DFT results

## quartz (silicon dioxide) (P3_221, no. 154), vacancy-phosphorus pair (Va_Si–P_Si), charge 0, spin 1/2, about C1 symmetry, nucleus: O with 1 O at 1.33 Å and 1 Si at 1.69 Å, part of the defect, 1.33 Å from the atom with the most spin
PBEsol on HSE06 geometries results
¹⁷O isotropic hyperfine coupling constant: -10.9 MHz
oxygen-17 anisotropic hyperfine constant b, defined by A∥ = a + 2b: -52.6 MHz
¹⁷O NQCC: -11.8 MHz
local spin population from Voronoi analysis: 0.298 electrons

## m-hafnium dioxide, copper-on-hafnium substitution, charge -1, spin 1, about C1 symmetry, nucleus: O with 3 Hf at 2.11 to 2.21 Å and 1 Cu at 2.31 Å, 2.31 Å from the atom with the most spin
PBEsol on HSE06 geometries results
remark: the ground state is unsure
¹⁷O isotropic hyperfine coupling constant: -11.5 MHz
oxygen-17 anisotropic hyperfine constant b, defined by A∥ = a + 2b: -6.57 MHz
¹⁷O NQCC: -1.57 MHz
local spin population from Voronoi analysis: 0.080 electrons